Calculated properties

We ran r2SCAN on Pa2PuO6 [P-3m1] and found that its total magnetic moment per atom is 0.67 μB/atom. When Fe6 Ir1 Rh1 [P4/mmm, no. 123] is calculated with r2SCAN, the Fe 3d orbital occupancy per atom is 6.7, the Fe 3d-band center vs. EF (occupied states) is -2.76 eV, the Rh 4d orbital occupancy per atom is 8.4, the Rh 4d-band center vs. EF (occupied states) is -3.20 eV, the Ir 5d orbital occupancy per atom is 8.1 and the Ir 5d-band center vs. EF (occupied states) is -3.37 eV.